Compound  Symmetry  Case  Method  Result
SnSe  -  freestanding sheet, biaxially strained in plane by +1.5%  LDA  lowest optical phonon at the zone centre (negative if imaginary) 44.69 cm⁻¹
L12 MgAg₃  Pm3̄m  -  optB88-vdW  lowest optical phonon at the zone centre (negative if imaginary) 98.70 cm⁻¹
orthorhombic SnMo₃Te₈  Pmm2  -  rVV10  lowest optical phonon at the zone centre (negative if imaginary) -46.83 cm⁻¹
rhombohedral ScBiAl₂O₆  R3  +1.6% [0001] uniaxial strain  PBE  lowest optical phonon at the zone centre (negative if imaginary) 129.6 cm⁻¹; mean electronic relative permittivity 5.195; long-wavelength refractive index (mean over directions) 2.279; birefringence (extraordinary less ordinary index) -0.025